When diyttrium triselenide in C2/c, no. 15 is calculated with DFT (PBEsol), the transverse elastic wave velocity in the polycrystal is 2.393 km/s and the θ$_{D}$ from the mean sound velocity is 261.1 K. When Sr$_{2}$AgCd in Amm2, no. 38 is calculated with HSE06 hybrid DFT, the transverse elastic wave velocity in the polycrystal is 1.424 km/s and the θ$_{D}$ from the mean sound velocity is 145.5 K.